HSE predicts that Ag on Si's site in diamond cubic Si in Fd-3m (charge -1, spin 1, about C3v symmetry, nucleus: Si with 4 Si at 2.36 Å, 7.69 Å from the atom with the most spin, mean of 6 alike) (remark: the ground state is unsure; the isotropic part lacks core polarization) has a Fermi-contact hyperfine coupling a for silicon-29 of -4.44 MHz and an axial component b of the ²⁹Si hyperfine tensor (A∥ = a + 2b) of -0.94 MHz.

HSE gives F on C's site next to a vacancy of Si in 4H-SiC in P63mc (4H polytype, charge 0, spin 1/2, on the hexagonal site of C and the quasi-cubic site of Si, about C1 symmetry, nucleus: Si with 4 C at 1.83 to 1.90 Å, 1.83 Å from the atom with the most spin, the highest in isotropic coupling's size of 3 such) (remark: the isotropic part lacks core polarization) a Fermi-contact hyperfine coupling a for silicon-29 of 32.6 MHz and an axial component b of the ²⁹Si hyperfine tensor (A∥ = a + 2b) of 0.97 MHz.